Simulation summary

Q: What does PBEsol give for a single Pd adatom at an A step (with a square microfacet) of Pd(111)?
A: The minimum Pd distance at the step's foot is 2.59 angstrom, the q_Bader at the step foot is 0.01 e and the magnitude of the Hirshfeld-partitioned spin moment at the step foot is 0.00 μB.